Calculated properties

Calculations on an unsupported 4-cation-layer (111) slab cleaved from ferroelectric o-HfO2 (Pca21) (c as the polar axis, uptake of 4 H2O per surface plus transfer of 1 H⁺ from the positive to the negative surface, cell area 45 Å²) with r2SCAN+rVV10 (remark: not checked against measurements; the lowest empty level may be a vacuum state; some molecules are loosely bound and turn easily; sensitive to the arrangement of H; the k-mesh can miss a band edge) yield an electron affinity (positive polarization face) of 1.43 eV, an EA of the negatively polarized surface of 0.49 eV and a computed bandgap (counting any surface states) of 4.73 eV.
With one-shot HSE06 on r2SCAN+rVV10 orbitals and geometries, we obtain for an unsupported (001) nanosheet comprising 6 cationic layers of t-ZrO2 (P42/nmc) (indexed using lattice constants 3.6 × 3.6 × 5.2 Å, double-sided O adsorption as peroxo species, +1 O per face per lateral cell of 26 Å²) (remark: not checked against measurements; the k-mesh can miss a band edge) a mean electron affinity χ of the two faces, referenced to the bulk conduction band minimum of 3.12 eV.
Calculations on a free-standing (100) film of 5 cation layers cut from monoclinic (P21/c) Hf0.5Zr0.5O2 (Hf and Zr in alternate planes, bare) with HSE06 on r2SCAN+rVV10 geometries (remark: not checked against measurements; the k-mesh can miss a band edge) yield an EA (bulk band edge, higher-vacuum-level surface) of 3.22 eV and an electron affinity (EA) based on the bulk conduction band edge, on the side where the vacuum level is lower of 2.97 eV.